Q: What does r²SCAN+D4 give for SnAsTe3 [R3m, #160]?
A: The total magnetic moment per atom is 0.0 μ_B/atom.

Task: estimate the r²SCAN+U result for Ca4MnF10 [R-3m, #166].
Answer: shear modulus of elasticity 42 GPa and modulus of elasticity in tension 109 GPa

Task: estimate the r²SCAN result for a (031)-oriented surface of BaAg2GeTe4 [I222, #23].
Answer: surface energy σ 0.3 J/m²

Task: estimate the r²SCAN+rVV10 result for Ag2SiTe3 [Imm2, #44].
Answer: ρ_calc 5.78 g cm⁻³, formation energy ΔE_cp relative to the most competing phases 38 meV/atom, cohesive energy 3.14 eV atom⁻¹ and DOS at the Fermi level 0.13 per eV per atom

Q: What does r²SCAN+U+rVV10 give for Ni(NO3)2·2H2O [P21/c]?
A: The shear modulus of elasticity is 21 GPa and the modulus of elasticity in tension is 53 GPa.

Q: What does r²SCAN give for a (103)-oriented surface of La3Rh4P4 [Immm, #71]?
A: The surface energy σ is 1.1 J/m².

Task: estimate the r²SCAN+rVV10 result for a (011)-oriented surface of Tl3AgTe2 [P2_1/c, #14].
Answer: surface energy σ 0.4 J/m²

Q: What does r²SCAN give for V6SiC4 [Cmcm]?
A: The shear modulus of elasticity is 153 GPa and the modulus of elasticity in tension is 382 GPa.